Simulation summary

Zn2SSe (space group P63mc), (10-10) surface, 16.8 Å film | PBEsol | mean distance to the nearest neighbour 2.318 Å | distance between the film's outermost nuclei 16.43 Å | shortest distance between two atoms 2.238 Å
LiSbO₂ (space group P4mm, tetragonal) | LDA (remark: doubtful: it relaxed to a cell whose proportions differ from the given one's by over 8%) | volume 13.2 Å³ per atom
InGaAl₂P₄ (space group R3m, rhombohedral), (112̄0) face, 7.9 Å thin film | PBE (remark: doubtful: it includes the strain energy of another functional's geometry) | surface energy 0.73 J/m²
CuAu-ordered Ga₂AsP | PBE (remark: doubtful: it includes the strain energy of another functional's geometry) | energy of mixing from GaAs and GaP in the F-43m structure 8.911 meV/atom
Ba₄Hf₂Zr₂S₁₁O (space group I4/mmm, tetragonal) | AM05 | mean electron mass 0.24 electron masses
Ga2Al3 (space group Immm) | PBEsol | lattice constant a 2.894 Å | lattice constant b 4.127 Å | lattice constant c 14.05 Å
MgInAlO₄ (space group R3m, rhombohedral), neutral O vacancy (V_{O}) (next to 1 Al and 3 Mg), relative to the pure elements, supercell of 28 atoms | PBE | defect formation energy 6.21 eV
iron hemiboride (Fe₂B) (space group I4/mcm, tetragonal), neutral Fe vacancy (V_{Fe}), 24-atom host supercell, Fe-rich regime | PBEsol | defect formation energy 2.28 eV
Fe₃Pd (space group Cmmm, orthorhombic), (010) face, 4.2 Å thin film | WC | density of states within about 0.2 eV of the Fermi level 0.854 states/eV per atom | spin polarisation near the Fermi level -61.83 % | largest spin moment on one atom 2.923 μB
Ta₃SeS₅, freestanding sheet | PBE (remark: doubtful) | density of states within about 0.4 eV of the Fermi level 0.617 states/eV per atom
Zr₃WRu₂Si₃ (space group Amm2, orthorhombic) | PET-OMAD-S (machine-learned potential) | bulk modulus 185 GPa
4H-stannic sulfide, freestanding sheet, 1 layer thick | LDA | ionization potential 6.92 eV [experiment: SnS2 (P-3m1): ionisation energy = 6.54 eV]
PdAu₂ (space group I4/mmm, tetragonal), (001) face, 18.1 Å thin film | WC (remark: doubtful: it includes the strain energy of another functional's geometry) | surface energy 1.47 J/m²
Li₅Zn (space group P6̄2m, hexagonal) | PBE | density 1.593 g/cm³ | mean distance to the nearest neighbour 2.827 Å | lattice constant a 5.045 Å | lattice constant c 4.732 Å | mean distance from Li to its 12 nearest neighbours 2.914 Å | mean distance from Zn to its 12 nearest neighbours 2.883 Å
Sc₆AlInN₈ (space group P2, monoclinic) | LDA | hole mass (harmonic mean over directions) 0.453 m_e
Fe₂CoNiB₄ (space group Pm, monoclinic), Cu incorporated on the Fe sublattice (Cu_{Fe}) (site 1 of 2), 25% Cu doping | PBEsol | lattice constant a 3.925 Å | lattice constant b 3.019 Å | lattice constant c 5.222 Å | mean distance from the doped site to its 7 nearest neighbours 2.157 Å | change in volume per atom 0.994 %
CsRbGa2S4 (space group C2), (100) surface, 10.6 Å film | PBE | surface energy 0.18 J/m²
Ge3Si3N8 (space group R3), O substituting for N (next to 2 Ge and 1 Si), 1 in 16 | PBE | substitution energy -0.54 eV
Cu3Au-type MnPt₃, (111) face, 4.5 Å thin film | r²SCAN+rVV10 | computed band gap 0.00 eV
NiAg₃ (space group Pm3̄m, cubic), (111) face, 9.0 Å thin film | PBE (remark: doubtful) | density of states within about 0.2 eV of the Fermi level 0.541 states/eV per atom
cubic indium monophosphide (space group F4̄3m, cubic), (110) face, 12.5 Å thin film | PBEsol | surface energy 0.68 J/m² [experiment: surface energy = 0.86 J/m² ((110) face, fracture surface energy)]
AlBN₂ (space group P3m1, trigonal), (112̄0) face, 5.7 Å thin film | TPSS | electron affinity 2.48 eV
MgZnSiGeO₆ (space group R3, rhombohedral), neutral Ge vacancy (V_{Ge}), relative to the pure elements, supercell of 40 atoms | PBE+D3 (remark: doubtful: it includes the strain energy of another functional's geometry) | defect formation energy 10.15 eV
Ca₂ZrTiO₆ (space group I4/m, tetragonal) | PBE | mean electronic relative permittivity 5.366 | long-wavelength refractive index (mean over directions) 2.317 | birefringence (extraordinary less ordinary index) 0.026